First-principles data

Crystal; Symmetry; Method; Remark; Result
TiV₃C₂Ge₂; P3m1, no. 156; vdW-DF2; -; volume 13 Å³ per atom
Ir₂Ti₂Ba; I4/mmm, no. 139; PBEsol; -; volume 20 Å³ per atom
Ti₂Ba₃S₆; I4/mmm, no. 139; LDA; doubtful: it includes the strain energy of another functional's geometry; formation energy -1.9 eV per atom
Sn₂Ni; Fm-3m, no. 225; PET-OMat-S (machine-learned potential); -; lowest optical phonon at the zone centre (negative if imaginary) 130.1 cm⁻¹